Simulation summary

| crystal | symmetry | method | result |
|---|---|---|---|
| HgMnSbI6 | P312, No. 149 | r2SCAN+U+rVV10 | magnitude of the Hg spin magnetic moment with spin-orbit coupling 0.22 μB; magnitude of the Mn spin magnetic moment with spin-orbit coupling 4.58 μB; net spin magnetisation including spin-orbit coupling 4.29 μB per formula unit |
| LiAmSe2 | R-3m | r2SCAN | magnitude of the Am spin magnetic moment with spin-orbit coupling 5.79 μB; magnitude of the Se spin magnetic moment with spin-orbit coupling 0.12 μB; net spin magnetisation including spin-orbit coupling 5.86 μB per formula unit |